compound & system & method & remark & result \\
\hline
CH2NH2* dissociation into CHNH2* and H* on the Si-terminated C49-TiSi2(021) surface (a < c < b) & - & optB88-vdW//rev-vdW-DF2 & the same calculation in rev-vdW-DF2 missed its lab check & intrinsic activation energy of the surface step, from the adsorbed reactant 1.40 eV \\
the reaction CH3C(CH3)OH* → CH3C(CH2)OH* + H* on Ru(0001) & - & RPBE//rev-vdW-DF2 & - & intrinsic activation energy of the surface step, from the adsorbed reactant 0.55 eV \\
reaction RhCp(CO)2* → Rh(cyclo[CCHCHCHCH])(CO)2* + H* on Rh(111) precovered with 10.2 O per nm² & 1.57 nm² surface supercell & r2SCAN+rVV10//rev-vdW-DF2 & the same calculation in rev-vdW-DF2 missed its lab check on clean surfaces' barriers; the slab's lower magnetic state isn't used & intrinsic activation energy of the surface step, from the adsorbed reactant 1.53 eV; energy of the activated complex relative to the reactant in the gas phase -1.46 eV; TS energy shift, covered minus clean surface, gas-referenced 1.74 eV \\
the reaction MoO2Br2* → MoO2Br* + Br* on Mo(110) precovered with 10.7 NH per nm² & 1.12 nm² cell & optB88-vdW//rev-vdW-DF2 & the same calculation in rev-vdW-DF2 missed its lab check on clean surfaces' barriers; the layer rearranges into a higher form than its reference, and a lower one may exist; the barrier may be far too high, as the path may not begin at the reactant's lowest pose; the saddle has no imaginary mode on a rigid slab & intrinsic activation energy of the surface step, from the adsorbed reactant 0.97 eV \\
the reaction CCC* → C2* + C* on Ir(111) & - & rev-vdW-DF2 & this method missed its lab check & intrinsic activation energy of the surface step, from the adsorbed reactant 1.05 eV \\
decomposition of adsorbed SiH2Br to adsorbed SiH2 and adsorbed Br on the silicon-terminated (10-11) face of hexagonal MoSi2 & - & r2SCAN+rVV10//rev-vdW-DF2 & the same calculation in rev-vdW-DF2 missed its lab check & intrinsic activation energy of the surface step, from the adsorbed reactant 0.04 eV \\
reaction Ni(dmap)2* → Ni(CH3N(CH3)CHCH(CH3)O)(dmap)* + H* on Ni/Si-terminated NiSi(111) precovered with 2.6 Si per nm² & 1.54 nm² cell, dmap: 1-dimethylamino-2-propoxide & optB88-vdW//rev-vdW-DF2 & the same calculation in rev-vdW-DF2 missed its lab check on clean surfaces' barriers & intrinsic activation energy of the surface step, from the adsorbed reactant 2.24 eV; energy of the activated complex relative to the reactant in the gas phase 0.20 eV \\
Cl-transfer step from adsorbed Al(CH3)2Cl to the W(110) surface, Al(CH3)2Cl* → Al(CH3)2* + Cl* & - & optB88-vdW//rev-vdW-DF2 & the same calculation in rev-vdW-DF2 missed its lab check; it probably has a faster way to split & intrinsic activation energy of the surface step, from the adsorbed reactant 0.04 eV; energy of the activated complex relative to the reactant in the gas phase -1.99 eV \\